CaHgP4Sn2 [I-4], (103) face by r²SCAN+rVV10 → surface energy per unit area 0.67 J m⁻²
Ta5V [Cmmm], (131) surface by r2SCAN meta-GGA → surface energy per unit area 2.54 J m⁻²
As3PSn2Zn2 [C2], (10-1) face by r²SCAN+rVV10 → surface energy per unit area 0.94 J m⁻²
B4Nb3 [Immm], (017) face by r2SCAN meta-GGA → surface energy per unit area 3.09 J m⁻²
Al4Sr3Zn [Pmmn], (110) face by r2SCAN meta-GGA → surface energy per unit area 0.69 J m⁻²
MoNbW [Fmm2], (111) face by r2SCAN meta-GGA → surface energy per unit area 3.22 J m⁻²
CaLiP [Pnma], (102) face by r²SCAN+U → surface energy per unit area 0.91 J m⁻²
H3O2 [C2/c], (010) surface by r²SCAN+rVV10 → surface energy per unit area 0.31 J m⁻²
Cu2S2SeSi [Imm2], (100) face by r²SCAN+rVV10 → surface energy per unit area 0.50 J m⁻²
Sb8Te9 [R-3m], (10-11) face by r2SCAN meta-GGA (remark: perhaps lowered by a distortion) → surface energy per unit area 0.27 J m⁻²
Nb2O9Sr4 [P63/m], (10-10) face by r2SCAN meta-GGA → surface energy per unit area 0.98 J m⁻²
La2S2Se [P-3m1], (01-11) face by r2SCAN meta-GGA → surface energy per unit area 0.48 J m⁻²